Calculated properties

At the DFT (PBEsol) level, orthorhombic CdNa2Br4 (Cmmm, no. 65) shows a bulk modulus of 15 GPa.
According to DFT (PBEsol), B5P2AsBiSb (P1) has a bulk modulus of 130 GPa.
According to PET-MAD-S 1.6+D3(BJ) (machine-learned potential), trigonal Ga3AlSe4F4 (P3m1, no. 156) has a bulk modulus of 32 GPa.
According to DFT-LDA, cubic Li3NaH4 (Pm-3m, no. 221) has a bulk modulus of 36 GPa.
At the SevenNet-0 (machine-learned potential) level, tetragonal MnNb8 (I4/mmm, no. 139) shows a bulk modulus of 177 GPa.
At the DFT (PBEsol) level, orthorhombic Al4YAg (Immm, no. 71) shows a bulk modulus of 71 GPa.
At the MACE-MPA-0 (machine-learned potential) level, trigonal Sn2Cd4SeTe5 (P3m1, no. 156) shows a bulk modulus of 44 GPa.
At the DFT (PBEsol) level, Ta2Co2Ir3Rh (Fmmm) shows a bulk modulus of 315 GPa.
In experiments on BaO (Fm-3m) at ambient pressure, the bulk modulus is 70.7 GPa (298 K, adiabatic). According to AFQMC, rock-salt BaO (Fm-3m) (at 4 GPa) has a bulk modulus of 94 GPa.
According to PET-OMat-S (machine-learned potential), hexagonal Au2Sc3Mg3 (P-62m, no. 189) has a bulk modulus of 67 GPa.
At the DFT (PBEsol) level, orthorhombic Al3In2P5 (Imm2, no. 44) shows a bulk modulus of 79 GPa.
At the r2SCAN meta-GGA level, tetragonal PtTa (P4/nmm, no. 129) shows a bulk modulus of 249 GPa.